First-principles data

dissociation of adsorbed cyclo[CH(SiCl2)CHCHCHCH] into adsorbed Cp and adsorbed SiCl2 on Ru/Si-terminated CsCl-type RuSi(110); rev-vdW-DF2; transition-state Si–C bond length for the bond being broken 2.55 Å; absolute value of the transition-state imaginary frequency, frozen slab 118 cm⁻¹; total net Bader charge of the adsorbed species in the TS geometry -0.50 e; change in forward activation energy on including zero-point energy -0.03 eV
cyclo[CH(SiH)CHCHCHCH]* ⟶ (Cp)* + SiH* on NiSi2(111) with Si termination; rev-vdW-DF2; transition-state Si–C bond length for the bond being broken 2.52 Å; absolute value of the transition-state imaginary frequency, frozen slab 97 cm⁻¹; total net Bader charge of the adsorbed species in the TS geometry -0.39 e; change in forward activation energy on including zero-point energy -0.03 eV